Calculated properties

A (110)-oriented surface of cubic AlZnAgSc (space group F-43m, No. 216) (6.8 Å slab) was studied in r2SCAN+SOC, where its density of states within about 0.2 eV of the Fermi level equals 0.594 states/eV per atom.

A 2D form of trigonal Si2Te3 (space group P-31m, No. 162) (3 ML) was studied in r2SCAN+rVV10, where its density of states within about 0.2 eV of the Fermi level equals 0.336 states/eV per atom.